Computed values

MACE-MPA-0+D3(BJ) (machine-learned potential) run on Au3 In1 O6 (space group P-1, no. 2) finished: B_0 = 86 GPa